r²SCAN gives Hf4CoNiP2 (Pm) a Drude plasma frequency of 2.54 eV, an rms electron group velocity at EF of 2.76 ×10⁵ m/s, a ρ0 × λ of 22.6 ×10⁻¹⁶ Ω m², a lowest Drude plasma frequency of 2.04 eV, a ħω_p (max) of 2.91 eV and a ρλ along the most favorable axis of 18.3 ×10⁻¹⁶ Ω m².
r2SCAN+U gives SrFeSi4O10 (P4/ncc) an electric field gradient Vzz at Si of -3.01 ×10²¹ V/m² and an asymmetry parameter η of the Si EFG tensor of 0.28.
r²SCAN gives Zr3CuS (Cmcm) a heat of formation of -0.81 eV atom⁻¹.
r2SCAN+rVV10 predicts that Sn4SbTe3 (I4/mmm) has a D(EF) with spin-orbit interaction of 0.41 per eV per atom.